hydroxylated α-cristobalite SiO₂(101) (single silanols, 4.9 OH/nm²), reaction O-W(NtBu)2(NMe2)* + H2O2 → O-W(NtBu)2(OOH)* + HNMe2 (co-reactant's ligand exchange; following O-H* + W(NtBu)2(NMe2)2 → O-W(NtBu)2(NMe2)* + HNMe2; the grafted W is bonded to one O of the surface), in-plane supercell area of 1.63 nm²
functional: HSE06-D3(BJ)//r2SCAN+rVV10
remark: r2SCAN+rVV10 missed its lab check on barriers
forward barrier from the adsorbed state: 0.66 eV
transition-state energy relative to the separated reactants: -0.07 eV
ΔE‡_rev (adsorbed products → TS): 0.77 eV
overall energy barrier including desorption (largest rise from any state to a subsequent one): 0.93 eV

otherwise Cl-passivated Ge(001)-2×1 surface, reaction SnH4(g) → SnH3* + H* (dissociative adsorption) at the two atoms of one dimer (bare Ge and bare Ge), A = 2.56 nm² per surface cell
functional: rev-vdW-DF2//r2SCAN+rVV10
remark: r2SCAN+rVV10 missed its lab check on barriers
Ea (relative to the adsorbed state): 0.30 eV
transition-state energy relative to the separated reactants: -0.49 eV
reverse barrier: 1.21 eV

hydroxylated α-Al₂O₃(0001) surface (15.3 bridging OH/nm²), etch step *Al + *OH + HF(g) + HF(g) → *Al-F + HF(g) + H2O(g) (HF turning OH into H2O, with a second HF as the proton's relay), surface area of 1.37 nm² per cell
functional: r2SCAN+rVV10
remark: not checked against measurements; a barrierless path may exist; a higher saddle may lie on the way; a lower path may exist; a surface atom is also pulled from its site; the saddle covers only a later part of the step
activation energy Ea, referenced to the adsorbed state: 1.66 eV
transition-state energy relative to the separated reactants: -0.02 eV

amorphous TiO2, reaction Ti-O + H2S → Ti-SH + H-O of one molecule with one Ti-O bond, at one 2.08 Å bond picked for a low transition state and for a low product, with the attacked Ti bonded to 5 O, and the leaving O to 2 Ti at an angle of 143° to the bond
functional: PBE0-D3(BJ) on r2SCAN+rVV10 geometries
remark: barely checked against measurements; a learned potential made the glass; other bonds change too; probably about 0.2 eV too low, to judge by coupled cluster on molecules; the search is unsure in glasses with a metal; includes the molecule's move from another atom, where it may react more easily; the attacked bond doesn't fully break
energy barrier relative to the most stable pre-reaction complex at the bond: 0.43 eV

Si(111) with hydrogen termination, reaction SnH4(g) + H* → SnH3* + H2(g) (exchange with a surface group; the molecule's Sn atom gives one of its own H atoms to the leaving group, and takes the surface's) at a surface Si atom, in-plane supercell area of 1.15 nm²
functional: rev-vdW-DF2//r2SCAN+rVV10
remark: not checked against measurements
forward barrier from the adsorbed state: 1.84 eV
transition-state energy relative to the separated reactants: 1.67 eV
ΔE‡_rev (adsorbed products → TS): 2.22 eV
overall energy barrier including desorption (largest rise from any state to a subsequent one): 1.84 eV

five-coordinate site of α-AlF₃(01-12), ligand transfer F* + AlCl(CH3)2 → Cl* + AlF(CH3)2, which hands Cl to a top Al atom (originally bonded to 5 F), surface area of 1.92 nm² per cell
functional: r2SCAN+rVV10
remark: this method missed its lab check on barriers; a lower path may exist; no saddle was found; the ligand ends on another atom
activation energy Ea, referenced to the adsorbed state: 2.36 eV

fluorinated β-Ga2O3(010), with 11.6 F per nm², ligand transfer F* + AlCl(CH3)2 → Cl* + AlF(CH3)2, which hands Cl to a top Ga atom (originally bonded to 3 F and 2 O), 1.37 nm² cell
functional: rev-vdW-DF2//r2SCAN+rVV10
remark: r2SCAN+rVV10 missed its lab check on barriers; a higher saddle may lie on the way; a lower path may exist; the surface is metastable, as it has a lower form
activation energy Ea, referenced to the adsorbed state: 0.39 eV
transition-state energy relative to the separated reactants: -1.60 eV
barrier for the reverse step, starting from the adsorbed products: 0.30 eV

otherwise uncovered (110) surface of GaSb, reaction PH2* → PH* + H* (decomposition of an adsorbed fragment; the group's H moves to a surface Sb atom that is three or more bonds from its site, and its P atom bonds to a surface Ga atom that is two bonds from its site) at two bonded surface atoms (Ga-PH2 and Sb-H), A = 1.58 nm² per surface cell
functional: rev-vdW-DF2//r2SCAN+rVV10
remark: r2SCAN+rVV10 missed its lab check on barriers; the surface rearranged as it relaxed
activation energy barrier (Ea): 1.56 eV
reverse barrier: 0.17 eV

amorphous Si₃N₄ with NH₂ and NH surface densities of 4.3 and 4.3 nm⁻², etch step (*N)SiF3 + HCl(g) → *NH + SiClF3(g) (HCl breaking the last Si-N back bond; once the site has reacted with 2 HF), at the silicon atom originally bound to fluorine at 1.58, 1.58 and 1.58 Å and to nitrogen at 1.67 Å, with the 1.67 Å bond being cleaved, 1.16 nm² slab model
functional: HSE06-D3(BJ)//r2SCAN+rVV10
remark: r2SCAN+rVV10 missed its lab check on barriers; a higher saddle may lie on the way; a proton is already shared or passed in the adsorbed state; its edge-sharing tetrahedra may be unusually reactive; one patch of a glass that a learned potential made; one site of one small amorphous model; the surface is metastable, as it has a lower form
forward barrier from the adsorbed state: 1.48 eV
overall energy barrier (largest increase from any state to a subsequent one, including desorption): 1.62 eV

amorphous HfO2 with 6.7 OH per nm², reaction O-Zr(C5H5)(NMe2)2* + H2O → O-Zr(C5H5)(NMe2)(OH)* + HNMe2 (co-reactant's ligand exchange; following O-H* + ZrCp(NMe2)3 → O-Zr(C5H5)(NMe2)2* + HNMe2; the grafted Zr is bonded to one O and one OH of the surface), 1.19 nm² cell
functional: rev-vdW-DF2//r2SCAN+rVV10
remark: r2SCAN+rVV10 missed its lab check on barriers; one patch of a glass that a learned potential made
forward barrier from the adsorbed state: 0.54 eV
transition-state energy relative to the separated reactants: -0.23 eV
barrier for the reverse step from an intermediate: 0.78 eV
overall energy barrier including desorption (largest rise from any state to a subsequent one): 0.61 eV

clean (111) surface of silver, etch step CF4(g) → CF3 (on 1 Ag) + F (on 3 Ag) (CF4 breaking its C-F bond), surface area of 1.15 nm² per cell
functional: RPBE//r2SCAN+rVV10
remark: not checked against measurements
activation energy Ea, referenced to the adsorbed state: 2.09 eV
transition-state energy relative to the separated reactants: 2.23 eV
reverse barrier: 0.88 eV
highest overall barrier between any state and a later state on the energy profile: 2.23 eV

clean InAs(001) with the β2(2×4) reconstruction, reaction PH3(g) → PH2* + H* (dissociative adsorption) at the two atoms of one dimer (bare As and bare As), first-layer dimer, supercell area 2.96 nm²
functional: rev-vdW-DF2//r2SCAN+rVV10
remark: r2SCAN+rVV10 missed its lab check on barriers
Ea (relative to the adsorbed state): 1.39 eV
transition-state energy relative to the separated reactants: 0.89 eV
ΔE‡_rev (referenced to an intermediate): 1.29 eV

(100)-oriented Si₀.₅Ge₀.₅ with a 2×1 surface whose dimer atoms each carry one H, etch step H2O2(g) → H2O (near the surface, with no covalent bond to it) + O (on the site's neighbour Si and a further Si), with the surface's Si-Si parted (the first reaction of H2O2 near the Ge-Si back bond of (*Ge)(*Si)(*SiH)GeH), near the site: one Si that starts bonded to Si at 2.34, Si at 2.36, Si at 2.39 and Ge at 2.40 Å, 1.22 nm² cell
functional: HSE06-D3(BJ)//r2SCAN+rVV10
remark: r2SCAN+rVV10 missed its lab check on barriers; another bond may react more easily; one random arrangement of the alloy
forward barrier from the adsorbed state: 1.14 eV
transition-state energy relative to the separated reactants: 0.87 eV
reverse barrier: 5.64 eV
overall barrier height (largest energy of any state relative to any preceding state): 1.14 eV

(100) surface of LiF, ligand transfer F* + HCOOH → HCOO* + HF, which hands HCOO to a top Li atom (originally bonded to 5 F), surface area of 1.18 nm² per cell
functional: HSE06-D3(BJ)//r2SCAN+rVV10
remark: r2SCAN+rVV10 missed its lab check on barriers; a lower path may exist; no saddle was found; the ligand ends on another atom
activation energy Ea, referenced to the adsorbed state: 1.16 eV

otherwise clean GaAs(110), reaction In(CH3)2* → InCH3* + CH3* (decomposition of an adsorbed fragment; the group's CH3 moves to a surface Ga atom that is three or more bonds from its site, and its In atom bonds to a surface As atom that is two bonds from its site) at two bonded surface atoms (Ga-CH3 and As-In(CH3)2), 1.35 nm² cell
functional: HSE06-D3(BJ)//r2SCAN+rVV10
remark: r2SCAN+rVV10 missed its lab check on barriers; the saddle covers only part of the step; the surface rearranged as it relaxed
Ea from the start of the path: 0.24 eV

clean (10-10)-oriented InN surface, reaction Ga(C2H5)3(g) → Ga(C2H5)2* + C2H5* (dissociative adsorption; Ga(C2H5)2 goes to the N atom and C2H5 to the In atom) at two bonded surface atoms (bare In and bare N), A = 1.61 nm² per surface cell
functional: RPBE//r2SCAN+rVV10
remark: r2SCAN+rVV10 missed its lab check on barriers
Ea (relative to the adsorbed state): 0.04 eV
transition-state energy relative to the separated reactants: -0.25 eV
reverse barrier: 0.88 eV

clean GaP(110), reaction Mg(C5H5)2(g) → MgC5H5* + C5H5* (dissociative adsorption; MgC5H5 goes to the Ga atom and C5H5 to the P atom) at two top atoms that face each other across a trough (bare Ga and bare P), 1.25 nm² cell
functional: HSE06-D3(BJ)//r2SCAN+rVV10
remark: r2SCAN+rVV10 missed its lab check on barriers; the saddle covers only part of the step
Ea (relative to the adsorbed state): 0.94 eV
transition-state energy relative to the separated reactants: -0.39 eV
reverse barrier (from the adsorbed state): 0.35 eV
energetic span δE, max(Ej − Ei) with state j after state i: 0.94 eV